With PBEsol, we obtain for orthorhombic strontium lead hafnium oxide SrPbHf$_2$O$_6$ (Imm2) ([001] axis strained by +2%, remaining dimensions unchanged) a lowest Γ-point phonon frequency excluding acoustic modes (imaginary reported as negative) of 35.15 1/cm, a relative permittivity ε$_r$ (electronic contribution, averaged over directions) of 5.397 and a zero-frequency electronic refractive index (directional average) of 2.323.
Calculations on monoclinic lutetium silver oxide Lu$_3$AgO$_6$ (P2/m) with r2SCAN yield a lowest Γ-point phonon frequency excluding acoustic modes (imaginary reported as negative) of -160.1 1/cm.
Calculations on tetragonal Fe-Ni-Ga compound Fe$_5$NiGa$_2$ (I4/mmm) ((100) biaxial strain, ε$_∥$ = -3%, ε$_⊥$ = 0) with r2SCAN yield a lowest Γ-point phonon frequency excluding acoustic modes (imaginary reported as negative) of 112.8 1/cm.
With PBEsol, we obtain for tetragonal CaGe$_2$PtSi (I4mm) a lowest Γ-point phonon frequency excluding acoustic modes (imaginary reported as negative) of 102.8 1/cm, a ρ$_{ph}$(300 K) in the ab plane of 19.17 μΩ·cm, a c-axis ρ$_e$-ph at 300 K of 24.84 μΩ·cm, an electron-phonon coupling parameter of 0.476 and a mean free path l$_e$ of conduction electrons at 300 K of 8.274 nm.
With r2SCAN, we obtain for tetragonal hafnium aluminum silicide HfAl$_2$Si (I4/mmm) a lowest Γ-point phonon frequency excluding acoustic modes (imaginary reported as negative) of 126.8 1/cm, a ρ$_{ph}$(300 K) in the ab plane of 23.19 μΩ·cm, a c-axis ρ$_e$-ph at 300 K of 16.86 μΩ·cm, an electron-phonon coupling parameter of 0.542 and a mean free path l$_e$ of conduction electrons at 300 K of 6.896 nm.
With HSE06, we obtain for Ta2V3Fe (R-3m) a lowest Γ-point phonon frequency excluding acoustic modes (imaginary reported as negative) of 131.1 1/cm.
Calculations on tetragonal HI$_2$K (I4/mcm) with r2SCAN yield a lowest Γ-point phonon frequency excluding acoustic modes (imaginary reported as negative) of 28.91 1/cm, a relative permittivity ε$_r$ (electronic contribution, averaged over directions) of 3.325, a zero-frequency electronic refractive index (directional average) of 1.823 and a birefringence n$_∥$ − n$_⊥$ relative to the optic axis of -0.267.
With PET-MAD-S 1.6 (machine-learned potential), we obtain for tetragonal AsF$_4$Fr$_2$H$_2$K (I4/mmm) a lowest Γ-point phonon frequency excluding acoustic modes (imaginary reported as negative) of -496.9 1/cm.